Calculated properties

Crystal & Symmetry & System & Functional & Work function [eV] & expt. \\
\hline
L10 PtZn (101) surface & - & - & r2SCAN & 5.0 & - \\
MnP-type NiSi (011) surface & No. 62 & treated as non-magnetic & PBEsol & 4.7 & NiSi (Pnma): work function = 4.7 eV \\
TaNb2Ni9 & I4/mmm & (116) surface, no spin & r2SCAN & 4.8 & - \\
Sc$_{2}$Zr$_{2}$N$_{3}$ (001) surface & No. 12 & - & r2SCAN & 3.5 & - \\
NaZr6C2 & R-3m & (0001) surface & r2SCAN & 3.1 & - \\
Na$_{2}$Zr$_{6}$C$_{5}$ (0001) surface & No. 164 & - & r2SCAN+rVV10 & 3.2 & - \\
MgIr$_{2}$Al (331) surface & No. 225 & - & r2SCAN & 4.4 & - \\
TiFeOs$_{2}$Al$_{2}$ (111) surface & No. 65 & - & r2SCAN & 4.0 & - \\
Ru3Be & P63/mmc & (10-10) surface & r2SCAN & 4.9 & - \\
ErNi2B2 & C2/c & (110) surface, no spin & r2SCAN & 2.9 & - \\
Li$_{3}$Ti$_{3}$Ta$_{5}$Ir$_{8}$Si$_{8}$ (11$\bar{2}$0) surface & No. 160 & - & r2SCAN & 3.7 & - \\
FeIr$_{2}$Be (211) surface & No. 225 & - & r2SCAN & 4.8 & - \\